Simulation summary

| Formula | Space group | Case | Functional | Remark | Result |
|---|---|---|---|---|---|
| Zn₂Ge₂AsP₃ | C2, no. 5 | Al at the Zn position | HSE06 | - | (0/+) thermodynamic transition level above the valence band edge 1.76 eV; (0/+) thermodynamic transition level below the conduction band edge 0.03 eV |
| Tb₃Cu₃Sb₄ (100) surface | I-43d, no. 220 | top layer half a plane of Tb₂Cu₂, then 2 Sb | r2SCAN | 4f levels left out | position of filled surface states above the valence band edge 0.17 eV; direction-averaged surface stress (tensile positive) 0.1 N/m |